Computed values

Q: What does PBEsol give for germanium substituting for arsenic (site 2 of 3) in InAl5As6 (P-3m1, No. 164) (1/18 substitution)?
A: The DOS within ~0.4 eV of EF is 0.328 states/eV per atom.

Q: What does PBEsol give for Sn2In2Se5 (Cm)?
A: The DOS within ~0.4 eV of EF is 0.289 states/eV per atom.

Q: What does LAK give for Ag substituting for Ni (next to 2 Al, 6 Ni and 6 Si) in CoNi4Al2Si3 (Amm2) (12.5% Ag)?
A: The DOS within ~0.4 eV of EF is 0.355 states/eV per atom.

Q: What does PBE give for N substituting for O (site 3 of 3) in BaSrNb2O6 (P4/mmm) (16.7% N)?
A: The DOS within ~0.4 eV of EF is 0.197 states/eV per atom.

Task: estimate the PBE result for a neutral germanium monovacancy (next to 4 Ge) in ordered Si0.5Ge0.375Sn0.125 (P3m1, No. 156) (cell size N_atoms = 32).
Answer: DOS within ~0.4 eV of EF 0.162 states/eV per atom

Q: What does PBEsol give for B9GeAl2Sb12 (Cm, No. 8) (closely spaced dopants) (remark: doubtful: the cells may differ in a second way, such as a distortion that only some of them made, so their differences needn't come from the stated change)?
A: The DOS within ~0.4 eV of EF is 0.168 states/eV per atom and the pairwise interaction energy ΔE_int (positive = repulsive) is -1.410 eV.

Q: What does PBE give for PdTe2 (P-3m1)?
A: The DOS within ~0.4 eV of EF is 0.482 states/eV per atom.

Task: estimate the r2SCAN result for ordered Hf0.5Ti0.5N (Pmmn, No. 59).
Answer: DOS within ~0.4 eV of EF 0.348 states/eV per atom